{"formula": "AgAsO3", "sg": "R-3c, No. 167", "xc": "DFT-PBEsol", "ΔE_f [eV atom⁻¹]": -0.6}